{"compound": "rhombohedral Y15AuTi15MoO56", "space_group": "R-3m", "method": "DFT (r2SCAN)", "volumetric mass density [g/cm³]": 5.19, "energy relative to competing phases [meV/atom]": 31, "cohesive energy [eV per atom]": 6.91}
{"compound": "Mg2TiO4", "space_group": "Pnma", "method": "hybrid DFT (HSE06)", "net spin moment [μ_B/atom]": 0.00}
{"compound": "NaAcS2", "space_group": "R-3m", "method": "r2SCAN+rVV10, without spin-orbit coupling, averaged at 300 K, over all directions", "direction-averaged hole mass [m0]": 1.72}
{"compound": "monoclinic SrHfGeO5", "space_group": "C2/c", "method": "DFT (r2SCAN)", "formation energy per atom [eV per atom]": -3.02}
{"compound": "hexagonal Gd3NiAlO7", "space_group": "P63", "system": "(11-20) slab", "method": "DFT (r2SCAN)", "remark": "on (11−20), C next to Gd, H to O", "activation barrier Ea for dissociative adsorption of CH4(g) calculated with the r2SCAN functional [eV]": 0.75, "r2SCAN E_act for CH4_ads dissociation [eV]": 1.07, "transition-state (TS) energy for CH4 splitting at the r2SCAN level [eV]": 0.75, "final-state energy for CH4 dissociation onto adjacent sites (r2SCAN) [eV]": 0.54}
{"compound": "orthorhombic Zr2In2Si3Te", "space_group": "Cmcm", "method": "r2SCAN+rVV10", "formation energy per atom [eV per atom]": -0.59}
{"compound": "orthorhombic DyRuSi2", "space_group": "Cmcm", "method": "DFT (PBEsol)", "remark": "4f moments left out", "net spin moment [μ_B/atom]": 0.00}
{"compound": "ScHfRe3Al", "space_group": "P63mc", "method": "DFT (r2SCAN)", "cell volume per atom [A^3/atom]": 16.9}
{"compound": "orthorhombic PtSnTe", "space_group": "Pbca", "method": "DFT (r2SCAN)", "volumetric mass density [g/cm³]": 10.26, "energy relative to competing phases [meV/atom]": -97, "cohesive energy [eV per atom]": 4.31, "Fermi-level density of states [per eV per atom]": 0.06}
{"compound": "Nd3BeAlS7", "space_group": "P63", "method": "DFT (r2SCAN)", "formation energy per atom [eV per atom]": -1.91}
{"compound": "orthorhombic Nb5Bi2Te2", "space_group": "Pmna", "method": "r2SCAN+rVV10", "cell volume per atom [A^3/atom]": 24.3}
{"compound": "AgIrO2", "space_group": "R-3m", "method": "hybrid DFT (HSE06)", "computed minimum direct energy gap [eV]": 2.00, "bandgap calculated with spin–orbit coupling (SOC) [eV]": 1.45}
{"compound": "tetragonal KBa2Mg2Mn3As5", "space_group": "P4/nmm", "method": "hybrid DFT (HSE06)", "computed Eg [eV]": 1.06}
{"compound": "cubic NaAg3HfTe4", "space_group": "P-43m", "method": "hybrid DFT (HSE06)", "computed minimum direct energy gap [eV]": 2.97}
{"compound": "GaReO5", "space_group": "Pnma", "method": "DFT (r2SCAN)", "net spin moment [μ_B/atom]": 0.00}
{"compound": "rhombohedral Ni13OsO14", "space_group": "R-3", "method": "r2SCAN+U", "highest magnetic moment on any atom [Bohr magnetons]": 1.66, "saturation magnetisation μ_0M_s [T]": 0.09, "energy advantage of parallel spin alignment over the best alternative arrangement [meV per magnetic atom]": -95}
{"compound": "monoclinic ordered Hf2.5Zr0.5S4", "space_group": "Pm", "method": "DFT (r2SCAN)", "modulus of rigidity [GPa]": 69, "modulus of elasticity in tension [GPa]": 170}
{"compound": "monoclinic CsTa2V4Sb6", "space_group": "C2/m", "method": "r2SCAN+rVV10", "compression modulus [GPa]": 43}
{"compound": "tetragonal AgCuGaBS4", "space_group": "I-4", "system": "(100) slab", "method": "r2SCAN+rVV10", "surface energy γ [J/m^2]": 0.98}
{"compound": "monoclinic ordered HfNI0.5Br0.5", "space_group": "P21/m", "method": "DFT (r2SCAN)", "computed Eg [eV]": 2.40}
{"compound": "BaCN2", "space_group": "Pa-3", "observed": "BaCN2 (phase not stated): formation enthalpy -63.8 kcal/mol (298 K)", "method": "r2SCAN+rVV10", "formation energy per atom [eV per atom]": -0.97}
{"compound": "rhombohedral Ti2TaSn2C2", "space_group": "R-3m", "method": "DFT (r2SCAN)", "compression modulus [GPa]": 143}
{"compound": "orthorhombic Ti2ReAl", "space_group": "Pmma", "method": "DFT (r2SCAN)", "computed Eg [eV]": 0.00}
{"compound": "trigonal ThCu2As2", "space_group": "P-3m1", "system": "(0001) slab", "method": "DFT (r2SCAN)", "VBM depth below vacuum [eV]": 4.60}